1. CoPt4Ni (P4/mmm), uniaxial ε_[100] = +2.25%, ε_⊥ = 0: LDA N(E) within ~0.2 eV of E_F 1.419 states/eV per atom, near-E_F spin polarization -34.81 %, largest on-site spin moment 1.889 μB
2. ScSnTe (P4/nmm): r2SCAN (remark: without LO-TO splitting) highest phonon wavenumber at q = 0 (without LO–TO splitting) 186 cm^-1
3. KLaSSe (R3m): PBEsol lowest zone-center optical phonon frequency (negative if imaginary) 93.76 cm^-1, ⟨ε_∞⟩ 5.168, direction-averaged lattice contribution to the thermal conductivity at 300 K 3.245 W m⁻¹ K⁻¹, 300 K lattice thermal conductivity (LTC) transverse to the c axis 4.172 W m⁻¹ K⁻¹, lattice contribution to the c-axis thermal conductivity at 300 K 1.391 W m⁻¹ K⁻¹, Tr(κ_L)/3 at 300 K with zero isotopic mass variance 3.281 W m⁻¹ K⁻¹
4. Mg2InNbO6 (R3): HISS calculated smallest valence-to-conduction band gap at the same k-point 6.063 eV, direction-averaged hole mass m_h (harmonic mean) 1.660 m_0
5. SrPdIn (C2/m): HISS average volume per atom 26.0 A^3/atom
6. La2RuCuC (P4/mmm): HISS N(E) within ~0.2 eV of E_F 0.392 states/eV per atom
7. SrCuZn2In (Imm2): MACE-MPA-0 (machine-learned potential) (remark: without LO-TO splitting) highest phonon wavenumber at q = 0 (without LO–TO splitting) 162 cm^-1
8. In3Ga2P3As2 (R3m): r2SCAN formation energy from the elements -0.38 eV atom⁻¹